- Ba-Pd-Ag-In compound Ba2Pd4AgIn3 (space group P-4m2): DFT (r2SCAN) real part of the dielectric function at 633 nm -9.0, ε_2 at 633 nm 12
- MnFeSi (space group P3m1): DFT (r2SCAN) real part of the dielectric function at 633 nm 14, ε_2 at 633 nm 22
- Y2PSe (space group R-3m): DFT (r2SCAN) real part of the dielectric function at 633 nm 1.9, ε_2 at 633 nm 1.7
- Y-Ir-Al compound YIrAl (space group Pnma): DFT (r2SCAN) real part of the dielectric function at 633 nm -1.8, ε_2 at 633 nm 16
- Mn-Pd-Cu compound MnPdCu6 (space group P-6m2): DFT (r2SCAN) real part of the dielectric function at 633 nm -6.5, ε_2 at 633 nm 19
- Ca2YAgAu2In3 (space group Amm2): DFT (r2SCAN) real part of the dielectric function at 633 nm -9.8, ε_2 at 633 nm 19
- Sr-Ag-Zn compound SrAg6Zn6 (space group Immm): DFT (r2SCAN) real part of the dielectric function at 633 nm -19, ε_2 at 633 nm 13
- La-Au-In compound La2AuIn8 (space group P4/mmm): DFT (r2SCAN) real part of the dielectric function at 633 nm -16, ε_2 at 633 nm 25
- Ta-Ni-Al compound TaNi4Al5 (space group P4/mmm): DFT (r2SCAN) real part of the dielectric function at 633 nm -3.8, ε_2 at 633 nm 17
- Sc-Nb-Ni-Al compound ScNbNi4Al2 (space group P4/mmm): DFT (r2SCAN) real part of the dielectric function at 633 nm 8.8, ε_2 at 633 nm 15
- Ba-In-Sn compound BaIn2Sn4 (space group Cmmm): DFT (r2SCAN) real part of the dielectric function at 633 nm -11, ε_2 at 633 nm 20
- scandium tin nitride Sc7Sn3N2 (space group I4/mmm): DFT (r2SCAN) real part of the dielectric function at 633 nm 5.5, ε_2 at 633 nm 17
- scandium niobium telluride Sc6NbTe2 (space group P-62m): DFT (r2SCAN) real part of the dielectric function at 633 nm -3.5, ε_2 at 633 nm 20
- ordered VW1.5Mo0.5 (space group C2/m): DFT (r2SCAN) real part of the dielectric function at 633 nm -1.3, ε_2 at 633 nm 26
- Ti-Zn-Sn compound TiZnSn (space group Cmmm): DFT (r2SCAN) real part of the dielectric function at 633 nm 5.5, ε_2 at 633 nm 22
- Ca3La3Si4 (space group Amm2): DFT (r2SCAN) real part of the dielectric function at 633 nm 7.4, ε_2 at 633 nm 18